First-principles data

Crystal; Space group; System; Method; Result
Ta3FeCo7Sn; R3m; at 6 GPa; PBEsol; "lattice constant a 4.708 Å; lattice constant c 22.77 Å; density 12.88 g/cm³; mean distance to the nearest neighbour 2.445 Å; shortest distance from Sn to its first shell of neighbours 2.743 Å; longest distance from Sn to its first shell of neighbours 2.892 Å"
carbon diselenide; P4_2/mnm, no. 136; P42/mnm symmetry prior to optimization; HSE06+D3; "lattice constant a 5.796 Å; lattice constant c 6.365 Å; density 2.639 g/cm³; mean distance to the nearest neighbour 1.686 Å; shortest distance from C to another atom 1.686 Å"
Al3 As1 N2; Cmc2_1, no. 36; under biaxial strain of +1.5% in the (001) plane; HSE06; "lattice constant a 10.44 Å; lattice constant b 5.892 Å; lattice constant c 5.325 Å; density 3.730 g/cm³; mean distance to the nearest neighbour 2.012 Å; shortest distance from N to its first shell of neighbours 1.915 Å"
In1 Ni4 Pt1; P-6m2, no. 187; -; PBEsol; "lattice constant a 4.196 Å; lattice constant c 5.048 Å; density 11.75 g/cm³; mean distance to the nearest neighbour 2.424 Å"
Ag1 Al5 Cu1 Pt1; P4mm, no. 99; +1.5% uniaxial deformation along [001]; r2SCAN; "lattice constant a 2.815 Å; lattice constant c 15.22 Å; density 6.904 g/cm³; mean distance to the nearest neighbour 2.678 Å; shortest distance from Pt to its first shell of neighbours 2.655 Å; longest distance from Pt to its first shell of neighbours 2.815 Å"
Ag2 Cl6 La1 Na1; R3, no. 146; 6 GPa; HSE06; "lattice constant a 6.673 Å; lattice constant c 18.24 Å; density 4.181 g/cm³; mean distance to the nearest neighbour 2.600 Å; mean distance from the La site to its 6 nearest neighbours 2.740 Å"
Sb3 Sc1 Se4 Te2; -; atomically thin sheet, uniaxial strain of +2% in the sheet plane, transverse to the shortest primitive vector; r2SCAN; "lattice constant a 4.050 Å; lattice constant b 7.296 Å; mean distance to the nearest neighbour 2.783 Å; height between the outermost atoms 6.822 Å; shortest distance from Se to its first shell of neighbours 2.678 Å; longest distance from Se to its first shell of neighbours 3.276 Å"
Co1 Rh1; C2/m, no. 12; -; PBEsol; "lattice constant a 8.565 Å; lattice constant b 2.607 Å; lattice constant c 4.402 Å; density 11.16 g/cm³; mean distance to the nearest neighbour 2.506 Å; β of the conventional cell 101.4 °"